Ta2W2Mo [I4mm] by PBEsol => density of states within about 0.2 eV of the Fermi level 0.513 states/eV per atom
LaNi2B2C [I4/mmm, tetragonal], (100) face, film 5.6 angstroms in thickness by PBEsol => density of states within about 0.2 eV of the Fermi level 0.472 states/eV per atom
body-centered cubic Ta, (110) face, film 9.3 angstroms in thickness by BLYP => density of states within about 0.2 eV of the Fermi level 1.390 states/eV per atom
VMnB2 [Amm2], (010) surface, 6.0 Å film by PBEsol => density of states within about 0.2 eV of the Fermi level 0.720 states/eV per atom, spin polarisation near the Fermi level -8.90 %, largest spin moment on one atom 2.269 μB
rock-salt LuS [Fm-3m, cubic], (110) face, film 7.5 angstroms in thickness by WC => density of states within about 0.2 eV of the Fermi level 0.428 states/eV per atom
Nb2AsP [Imm2, orthorhombic], (010) face, film 5.1 angstroms in thickness by PBEsol => density of states within about 0.2 eV of the Fermi level 0.906 states/eV per atom
intermetallic InGa [Pm-3m, cubic], (110) face, film 10.0 angstroms in thickness by LDA (VWN) => density of states within about 0.2 eV of the Fermi level 0.463 states/eV per atom
Cu by PBE => density of states within about 0.2 eV of the Fermi level 0.293 states/eV per atom, mean Fermi velocity 11.25 10⁵ m/s
TiRuSi [Pnma], (001) surface, 10.9 Å film by PBE => density of states within about 0.2 eV of the Fermi level 0.903 states/eV per atom
Hf2TiN3 (hafnium titanium nitride) [Immm, orthorhombic] by PBE => density of states within about 0.2 eV of the Fermi level 0.387 states/eV per atom
ScBC [P63/mmc, hexagonal], (11-20) face, film 7.3 angstroms in thickness by PBEsol => density of states within about 0.2 eV of the Fermi level 0.438 states/eV per atom
TaNbN2 (tantalum niobium nitride) [P-6m2, hexagonal], (11-20) face, film 4.4 angstroms in thickness by PBE => density of states within about 0.2 eV of the Fermi level 0.925 states/eV per atom
C49-TiSi2, (100) face, film 7.1 angstroms in thickness by r2SCAN => density of states within about 0.2 eV of the Fermi level 0.568 states/eV per atom
Hf2Au, (110) film, about 9 Å thick by optB88-vdW => density of states within about 0.2 eV of the Fermi level 1.337 states/eV per atom
EuS [Fm-3m], (110) surface, 12.1 Å film by r2SCAN => density of states within about 0.2 eV of the Fermi level 1.080 states/eV per atom, spin polarisation near the Fermi level 94.62 %, largest spin moment on one atom 6.584 μB
Pt2GeSi [Pmn21, orthorhombic], (100) face, film 5.4 angstroms in thickness by RPBE (remark: doubtful) => density of states within about 0.2 eV of the Fermi level 0.449 states/eV per atom
intermetallic Ti2Ag [I4/mmm, tetragonal], (001) face, film 18.1 angstroms in thickness by WC => density of states within about 0.2 eV of the Fermi level 1.285 states/eV per atom
ZrN (zirconium nitride) [P63/mmc, hexagonal] by PBE => density of states within about 0.2 eV of the Fermi level 0.275 states/eV per atom
MnP-type IrSi [Pnma, orthorhombic], (100) face, film 5.5 angstroms in thickness by rev-vdW-DF2 => density of states within about 0.2 eV of the Fermi level 0.944 states/eV per atom
intermetallic TaNiAl2 [I-4m2, tetragonal], (100) face, film 3.7 angstroms in thickness by PBE (remark: doubtful) => density of states within about 0.2 eV of the Fermi level 0.493 states/eV per atom
intermetallic TaWMo [P3m1, trigonal], (11-20) face, film 11.3 angstroms in thickness by PBE => density of states within about 0.2 eV of the Fermi level 0.663 states/eV per atom
rock-salt NbC [Fm-3m], (001) surface, 4.5 Å film by r2SCAN => density of states within about 0.2 eV of the Fermi level 0.338 states/eV per atom
intermetallic GaBi, slab cut parallel to the (110) plane, ~13 Å thick by PBE (remark: doubtful) => density of states within about 0.2 eV of the Fermi level 0.050 states/eV per atom
Pd, (111) face, film 6.7 angstroms in thickness by PBEsol => density of states within about 0.2 eV of the Fermi level 2.454 states/eV per atom